ωB97X-D3(BJ) run on initial complex of MoHCl3 with AlH3 on the gas-phase ligand-exchange pathway to MoH2Cl2 + AlH2Cl, S = 1 finished: entropy at 298 K and 1 bar relative to the separated reactants = -144.0 J/(mol K), Mo-Al distance (additional bond between the two reactants) = 2.71 Å, Mo-Al Mayer bond order (additional bond between the two reactants) = 0.50, H-Al distance (additional bond between the two reactants) = 1.81 Å, H-Al Mayer bond order (additional bond between the two reactants) = 0.32, total Hirshfeld charge on the first reactant's atoms = 0.00 e
r2SCAN+rVV10//rev-vdW-DF2 run on SiH3Cl* on Ni/Si-terminated NiSi(111) bearing 0.6 pre-adsorbed 1,4-diisopropyl-1,4-diazabutadiene (iPr-dad) molecules per nm², 1.54 nm² cell, iPr-dad: 1,4-diisopropyl-1,4-diazabutadiene (remark: the same calculation in rev-vdW-DF2 missed its lab check on clean surfaces; an adsorbed state may be short-lived; the clean surface's cell may differ in width) finished: change in adsorption energy from the clean surface (positive if weaker) = -0.02 eV
HSE06-D3(BJ)//r2SCAN+rVV10 run on α-cristobalite SiO2(101) with 4.9 single silanols per nm², reaction O-Ta(NMe2)4* + NH2 → O-Ta(NMe2)3(NMeCH2)* + NH3 (hydrogen abstraction by a radical; following O-H* + Ta(NMe2)5 → O-Ta(NMe2)4* + HNMe2; the grafted Ta is bonded to one O of the surface), 1.63 nm² cell (remark: not checked against measurements; depends by tenths of an eV on whether the radical is hydrogen-bonded; depends on whether the radical takes a hydrogen bond) finished: activation barrier (from the adsorbed state) = 0.04 eV, transition-state energy (relative to the separated reactants) = -0.04 eV, reverse barrier (from the adsorbed products) = 1.04 eV, overall barrier (largest rise from any state to a later one, desorption included) = 0.11 eV
B2GP-PLYP-D3(BJ)//ωB97X-D3(BJ) run on gaseous NbCl4(OtBu), name: (tert-butoxo)tetrachloroniobium (remark: not checked against measurements; the ion is at best metastable) finished: adiabatic ionization energy = 9.36 eV
r2SCAN run on •N≡Ga2Al dangling bond with an added H, near the interface of Si3N4 on polar-face Al0.25Ga0.75N, interface 2 (Si3N4 on N-polar Al0.25Ga0.75N(000-1)), 1.0 Å into the Al0.25Ga0.75N (remark: one site in one model; shallow levels aren't counted; a lower structure may be missing; a form with H as a separate proton is probably lower) finished: stable charge across the gap of Al0.25Ga0.75N = 0.00 e
ωB97M-V//ωB97X-D3(BJ) run on gas-phase dissociation NbCl5(NMe3)⁻ → NbCl4(NMe3)⁻ + Cl (remark: not checked against measurements; far from the other functionals) finished: dissociation energy at 0 K = 3.34 eV
ωB97M-V//r2SCAN+rVV10 run on ZnF2(101), reaction Zn* + F* + Hacac(g) → Zn(acac)* + HF(g) at a top Zn atom (originally bonded to 5 F), 1.32 nm² cell (remark: not checked against measurements) finished: reaction energy of the ligand's uptake = -0.51 eV
r2SCAN run on additional N atom in a-Al60Ti40, averaged over cells (remark: not checked against measurements; a learned potential made the glass) finished: zero-point correction to the solution energy at the most stable site (from N2 gas) = 0.01 eV, zero-point correction to the activation energy of permeation (from N2 gas) = -0.01 eV, zero-point correction to the activation energy of diffusion = -0.02 eV
TASK on r2SCAN+rVV10 geometries run on 2H-WS2 (P63/mmc) with Sb on 1% of the S sites (3.7×10²⁰ cm⁻³), bulk layered crystal, periodic array of neutral dopants, at the undoped r2SCAN+rVV10 lattice, no spin-orbit coupling (remark: not checked against measurements) finished: Fermi level below the valence band edge (undoped host with as many holes in rigid bands) = 0.280 eV, density of states at the Fermi level (undoped host with as many holes in rigid bands) = 2e+21 per eV per cm³
LAK on r2SCAN geometries run on amorphous mixed oxide of indium, gallium and zinc in the atomic proportions 1:4:1, O atom (bonded to 1 In, 1 Ga and 1 Zn; 3.61 Å from the defect) at interstitial H (charge +1; as a hydroxyl; nearest metals Ga at 2.2 Å, Zn at 2.4 Å, Ga at 2.7 Å, In at 2.8 Å and In at 2.9 Å) (remark: such values missed their lab check; a learned potential made the glass) finished: quadrupole coupling C_Q of ¹⁷O = 4.68 MHz
r2SCAN run on VN (Fm-3m, #225), tensile axis ∥ [110], all other σij = 0 (remark: in r2SCAN the structure is unstable, or nearly so, even before it's strained) finished: distance between the V-N neighbours that the load stretches most (at 42.5% tensile strain) = 2.471 Å, distance between the V-N neighbours that the load stretches most (at 45% tensile strain) = 2.502 Å, distance between the V-N neighbours that the load stretches most (at 47.5% tensile strain) = 2.534 Å
r2SCAN run on TaC (Fm-3m, #225), S bound to the Ta vacancy (remark: not checked against measurements; the small cell strains the interstitial, raising its energy) finished: log10 of the vacancies per host atom needed to trap half of the S (100 °C) = -56.3, log10 of the vacancies per host atom needed to trap half of the S (400 °C) = -31.5, log10 of the vacancies per host atom needed to trap half of the S (800 °C) = -20.0
RPBE//rev-vdW-DF2 run on the reaction H2O* + O* → 2 OH* on Ir(111) precovered with 9.7 O per nm², 1.03 nm² cell (remark: the layer rearranges into a higher form than its reference, and a lower one may exist; the search may have missed a lower arrangement of the layer) finished: activation barrier from the separately adsorbed reactants = 0.19 eV, reverse activation barrier from the separately adsorbed products = 0.24 eV, energy of the transition state less that on the clean surface, both relative to the gas = 1.40 eV
RPBE//r2SCAN+rVV10 run on initially clean rutile SnO2(110) with 2.3 O atoms per nm² each replaced by 2 F atoms, 1.29 nm^2 surface supercell (remark: sensitive to the slab's thickness) finished: shift of the vacuum level from the unmodified surface (against the potential deep in the slab) = 0.86 eV
r2SCAN with HSE06 band edges run on ordered Mg0.5Zn0.5O (Pmc21, #26), substitutional lead on the magnesium site, chemically ordered alloy (remark: such peaks were too low in GaN) finished: emission peak if radiative (hole capture at charge 0) = 1.08 eV
r2SCAN ΔSCF on r2SCAN+rVV10 geometries run on clean C54-TiSi2(001) slab, surface Si atom (bonded to 2 Si and 4 Ti, and to C of the adsorbate; 0.2 Å above the adsorbate-free surface's top heavy atom) beside intact adsorbed CH3, areal coverage of 0.64 per square nanometer (remark: its lab check passed, but had no case like this; the thin slab distorts; the surface is metastable, as it has a lower form) finished: core-level Si 2p3/2 binding energy (from the Fermi level, calibrated to one measured line) = 99.40 eV, core-level Si 2p3/2 binding-energy shift (relative to the substrate's own line) = 0.42 eV, initial-state part of the Si 2p3/2 shift (relative to the substrate's own line) = 0.40 eV, final-state (screening) part of the Si 2p3/2 shift (relative to the substrate's own line) = 0.02 eV
HSE06 ΔSCF on r2SCAN geometries run on β-Ga2O3 (C2/m, #12), substitutional platinum on the gallium site, charge -1, on the Ga site with 6 O at 1.94 to 2.07 Å, atom: O with 3 Ga at 1.88 to 2.08 Å and 1 Pt at 2.07 Å, 2.1 Å from the defect (remark: such values missed their lab check) finished: core-level O 1s binding-energy shift (relative to the same site in the perfect crystal) = -0.03 eV, core-level O 1s binding-energy shift (relative to the mean over O's sites in the perfect crystal) = 0.07 eV
rev-vdW-DF2 run on bare p(2x2) Si(100) slab with buckled Si–Si dimers, band of the rock of CH2 bonded to C and N (mixed with the rock of CH3 bonded to C; 4 modes per cell) at the reacting site after the step Hf(NEtMe)4 → Hf(NEtMe)3* + NEtMe*, supercell cross-section 1.2 nm² (remark: not checked against measurements; the product may have lower forms) finished: infrared intensity (per cell, field normal to the surface) = 2.0 km/mol
r2SCAN+rVV10 run on adsorbate-free Cu(100), band of the antisymmetric deformation of CH3 bonded to N (3 modes per cell) at the reacting site after the step SiMe3(NMe2) → SiMe3* + NMe2*, supercell cross-section 1.0 nm² (remark: such values missed their lab check in r2SCAN+rVV10; the product may have lower forms) finished: harmonic wavenumber (intensity-weighted mean) = 1479 cm-1, harmonic wavenumber with D in place of H = 1071 cm-1
r2SCAN-D4/SMD//B3LYP-D4 run on reaction of H3PO4 with TaO(OH)2–OTaO(OH)2 (model compound for Ta2O5) that cleaves the Ta–O linkage in aqueous solution, 1 further explicit water, etchant at 1 mol/L, an alternative to the lowest path found, a path on which the metal first binds the new group (remark: this method missed its lab check; the metal has fewer neighbors than in many solids, so may react far more easily than its film; the metal may hold too few waters; ωB97M-V's barriers on metals are below measured ones; forms with a further bridge, which can be much lower, were left out) finished: Gibbs energy barrier at 25 °C (largest rise from the reactants or any minimum reached first) = 65.0 kJ/mol
HISS run on Ge vacancy near the Al2O3/Ge(001) interface, on the Ge side, 3.3 Å from interface 1 (Al2O3 on the top (001) face of Ge), site with 4 Ge nearest neighbors (remark: one site in one model; includes a wider rearrangement of the stack; the defect moves or rebonds away from this site; its rebonding leaves an atom further out short of a bond; not converged with the cell's size; a charge may be bound only by the small cell; the same calculation in HSE06 missed its lab check) finished: transition level above valence band of Ge (0/-1) = 0.60 eV
rev-vdW-DF2 run on MoSi2(10-11) surface reaction SiBr3Cl* → SiBr3* + Cl* (hexagonal crystal structure, Si-terminated slab) (remark: not checked against measurements; the surface itself rearranges) finished: reaction energy (each species adsorbed separately) = -0.95 eV
PBEsol ΔSCF on r2SCAN+rVV10 geometries run on hydroxyl-terminated MgO(111) with 13.1 bridging OH groups per square nanometer, surface O atom (bonded to 2 H and 3 Mg; donating an H bond to F, donating an H bond to O; 0.2 Å above the adsorbate-free surface's top heavy atom) beside intact adsorbed WF6, areal coverage of 1.09 per square nanometer (remark: its lab check passed, but had no case like this; at best metastable, as a reacted form is lower; a bond of the surface opens) finished: core-level O 1s binding energy (from the vacuum level of the adsorbate-free surface, calibrated to one measured line) = 536.20 eV, core-level O 1s binding-energy shift (relative to the substrate's own line) = 3.84 eV
HISS run on ordered Hf0.5Zr0.5O2 (Pc, #7), substitutional titanium on the hafnium site, overall spin moment 0 μB when the defect charge is 0, 1 μB when it is -1 finished: mass-weighted displacement ΔQ between the charge states (0/-1) = 2.02 amu^½ Å, largest displacement of an atom between the charge states (0/-1) = 0.18 Å
PBEsol run on V at the symmetric [1-100] tilt grain boundary with (11-22) boundary plane in hcp Ru, areal solute density 1/0.95 nm⁻² (remark: the same calculation in r2SCAN missed its lab check) finished: segregation energy from a substitutional site in bulk Ru (negative if bound) (most stable site) = -0.11 eV
LAK on r2SCAN geometries run on amorphous oxide of In and Zn in the atomic ratio 1:2, Zn atom (bonded to 4 O; 3.79 Å from the defect) at interstitial H (charge +1; as a hydroxyl; nearest metals Zn at 2.3 Å, Zn at 2.4 Å, Zn at 2.5 Å, In at 2.6 Å and Zn at 2.7 Å) (remark: such values missed their lab check; a learned potential made the glass; includes a lasting rearrangement of the glass) finished: quadrupole coupling C_Q of ⁶⁷Zn = 12.7 MHz
binary-encounter-Bethe (BEB) theory on G0W0 levels//ωB97X-D3(BJ) run on gaseous RhCp(py), name: (cyclopentadienyl)(pyridine)rhodium (remark: not checked against measurements) finished: total electron-impact ionization cross section at 50 eV = 31.7 Å², total electron-impact ionization cross section at 70 eV = 33.3 Å², total electron-impact ionization cross section at 100 eV = 32.4 Å², total electron-impact ionization cross section at 200 eV = 25.7 Å², total electron-impact ionization cross section at 500 eV = 15.1 Å², total electron-impact ionization cross section at 1000 eV = 9.19 Å²
optB88-vdW//rev-vdW-DF2 run on cyclo[CH2CH2CH2CH2CH2CH2CH2CH2] adsorbed on the mixed Al/Cu termination of η2-CuAl(001), axes labelled b < c < a (remark: the same calculation in rev-vdW-DF2 missed its lab check) finished: adsorption energy (negative if bound) = -0.71 eV, formation energy (against CH4(g) and H2(g)) = 4.75 eV
HSE06 run on Si vacancy near the Al2O3/Si(001) interface, on the Si side, 4.6 Å from interface 1 (Al2O3 on the top (001) face of Si), site with 4 Si nearest neighbors (remark: one site in one model; the defect moves or rebonds away from this site; a nearby site is lower; a lower state of another sort isn't counted; includes a wider rearrangement of the stack; not converged with the cell's size; this method missed its lab check) finished: transition level above valence band of Si (0/-2) = 0.82 eV, transition level below conduction band of Si (0/-2) = 0.31 eV, transition level above valence band of amorphous Al2O3 (0/-2) = 3.02 eV, transition level below conduction band of amorphous Al2O3 (0/-2) = 2.42 eV
LAK with a full core hole on r2SCAN geometries run on amorphous mixed oxide of indium, gallium and zinc in the atomic proportions 1:3:2, O atom (neighbours Ga at 1.93 Å (which has 4 O), Zn at 2.02 Å (4 O), Zn at 2.02 Å (4 O), In at 2.11 Å (4 O); 3.98 Å from the defect) at an O vacancy (charge 0; the missing O was bonded to 1 In, 2 Ga and 1 Zn; nearest metals In at 1.6 Å, Ga at 2.0 Å, Zn at 2.1 Å, Ga at 2.2 Å and Zn at 3.6 Å) (remark: such values missed their lab check; a learned potential made the glass) finished: shift of the onset of the O K-edge absorption (relative to the same atom without the defect) = 0.30 eV, shift of the centroid of the O K-edge absorption (relative to the same atom without the defect) = -0.10 eV
r2SCAN on r2SCAN+rVV10 geometries run on a free-standing (10-10) film of 6 cation layers cut from wurtzite (P63mc) AlN, 3×2 cell, bare, doped with 1 Y for Al per 92 Å² cell, dopants in the second cation layer (remark: the same calculation in r2SCAN+rVV10 missed its lab check) finished: segregation energy from the film's middle (negative if favorable) = -0.385 eV per Y
CCSD(T)//ωB97X-D3(BJ) run on gas-phase dissociative ionization e⁻ + Nb(NtBu)Br → NbBr + NtBu⁺ (rearranged) + 2 e⁻ (remark: not checked against measurements; some of this molecule's thresholds have a large triples correction) finished: thermochemical threshold energy at 0 K = 11.92 eV